Calculated properties

| compound | symmetry | functional | result |
|---|---|---|---|
| Sr2YZrAs4 | P2/m | r2SCAN+rVV10 | Sr 4d projected DOS at the Fermi level (states/eV per Sr atom) 0.18; Y 4d projected DOS at the Fermi level (states/eV per Y atom) 0.15; Zr 4d projected DOS at the Fermi level (states/eV per Zr atom) 0.16; As 4s projected DOS at the Fermi level (states/eV per As atom) 0.004; As 4p projected DOS at the Fermi level (states/eV per As atom) 0.52 |
| SrMg8Rh4 | I4/mmm | r2SCAN meta-GGA | Sr 4d projected DOS at the Fermi level (states/eV per Sr atom) 0.57; Rh 4d projected DOS at the Fermi level (states/eV per Rh atom) 0.47 |